{"formula": "YAlGe", "sg": "P-6m2", "xc": "r2SCAN", "abs. cross section per particle volume (small sphere in water, 400–700 nm) [μm²/μm³]": 15, "abs. cross section per particle volume (small sphere in water, 700–1350 nm) [μm²/μm³]": 4.2}
{"formula": "YAlF6", "sg": "Fm-3m", "xc": "r2SCAN", "compression modulus [GPa]": 100}